First-principles data

Formula  Space group  System  Theory  Remark  Result  measured
V7Ge  I4/mmm  -  DFT-PBEsol  -  lowest optical-branch frequency at the BZ center (negative for an imaginary mode) 126.6 cm^-1  -
PdCuAl2  P4/mmm  neutral Cu-on-Pd antisite defect, 32-atom cell  rMS-RPBEl  -  DOS within ~0.4 eV of EF 0.209 states/eV per atom  -
fluorite CeO2  -  -  RS-DDH  -  calculated largest Eg near the Fermi energy 3.557 eV; calculated HOMO-LUMO energy gap ΔEHL 3.557 eV  band gap = 3.19 eV
Ni7Au2  P-31m  -  r2SCAN+rVV10  -  DOS within ~0.4 eV of EF 1.102 states/eV per atom; spin polarization around the Fermi energy -70.69 %; maximum atom-resolved spin moment 0.845 μ_B  -
ordered YP0.75Sb0.25  Cmmm  -  vdW-DF-C09  -  DOS within ~0.4 eV of EF 0.147 states/eV per atom  -
ordered Zr0.5Ti0.5NbN2  P3m1  (11-20)-oriented surface, 4.5 Å film  MS-B86bl  -  DOS within ~0.2 eV of EF 0.611 states/eV per atom  -
Ta3TeI7  P63mc  -  rVV10  -  electron band mass 0.88 mₑ  -
B2 FeAl  -  Nb replacing Fe, 1 in 16  DFT-r2SCAN  doubtful  ΔE_sub -2.17 eV  -
PbAl2SnO6  Amm2  -  DFT-PBEsol  -  electron band mass 0.60 mₑ  -
Fe2Co3Ni3  P-1  Pt replacing Fe, 1 in 8  DFT-r2SCAN  doubtful: it includes the strain energy of another functional's geometry  ΔE_sub -0.53 eV  -
NbWSi2C4  P3m1  N replacing C (next to 1 Si and 3 W), 1 in 16  DFT-r2SCAN  -  lattice parameter a 3.134 Å; c 11.07 Å; mean distance between the dopant and its 4 nearest neighbours 2.055 Å; relative variation of the volume per atom -0.620 %  -
ordered In0.2Al0.8As0.8Sb0.2  R3m  (11-20)-oriented surface, 8.3 Å film  DFT (LDA)  doubtful: it includes the strain energy of another functional's geometry  surface energy 0.75 J m-2  -
CsClF6  R-3  -  DFT (LDA)  -  mean atomic volume 14.3 Å³ per atom  -
Ga3Al3PAs5  P1  neutral Ga-on-Al antisite defect (site 2 of 3), 24-atom cell, from the pure elements  DFT (LDA)  doubtful: it includes the strain energy of another functional's geometry  defect formation energy 0.35 eV  -
HfPd5Zn  P4/mmm  neutral Pd vacancy defect (12-fold site), 28-atom cell, from the pure elements  PET-MAD-S 1.6 (machine-learned potential)  -  defect formation energy 1.83 eV  -
Sr6S5Se  C2/m  -  MACE-MPA-0 (machine-learned potential)  -  shear modulus (VRH average) 31.53 GPa; isotropic Young's modulus in the Voigt–Reuss–Hill (VRH) scheme 77.12 GPa; Poisson's ratio (Voigt–Reuss–Hill average) 0.223; polycrystalline longitudinal sound velocity 4.871 km/s; polycrystalline transverse sound velocity 2.909 km/s; θD from elastic constants 314.1 K  -
Cs4KCuO2Se  P4/mmm  neutral Cu-on-Se antisite defect, 36-atom cell  r2SCAN+D3(BJ)  doubtful  total spin magnetic moment of the cell 0.499 μ_B; maximum atom-resolved spin moment 0.058 μ_B  -
Al2BAs3  Imm2  (010)-oriented surface, 11.4 Å film  DFT-HSE06  -  calculated direct gap Eg,dir 1.557 eV  -
Ca2RuRhO6  C2/m  -  DFT-r2SCAN  doubtful: it includes the strain energy of another functional's geometry  ΔEf -2.00 eV atom⁻¹  -
zeta-Fe2N-type W2C  -  P replacing C, 1 in 8  DFT-PBEsol  -  ΔE_sub 2.39 eV  -
MoFePtNi  I-4m2  -  BEEF-vdW  -  DOS within ~0.2 eV of EF 1.036 states/eV per atom; mean Fermi speed 2.653 10⁵ m/s; spin polarization around the Fermi energy -28.01 %; maximum atom-resolved spin moment 2.246 μ_B  -
ordered W0.5Mo0.5O3  Pm  Cl replacing O (site 1 of 6), 1 in 24  DFT (LDA)  doubtful  total spin magnetic moment of the cell 0.112 μ_B; maximum atom-resolved spin moment 0.030 μ_B  -
BiAlTe3  P21/m  (001) surface, 21.4 Å film  DFT (LDA)  -  ionisation energy 4.35 eV  -
IrCoGa2  P4/mmm  -  DFT-r2SCAN  -  mean atomic volume 12.8 Å³ per atom  -